Calculated properties

formula  symmetry  theory  energy of mixing from SnSi3O8 and SnHf3O8 in the C2/m structure [meV/atom]  hole mass (harmonic mean over directions) [m_e]
SnHfSi2O8  P-1  DFT (PBE)  46.07  1.768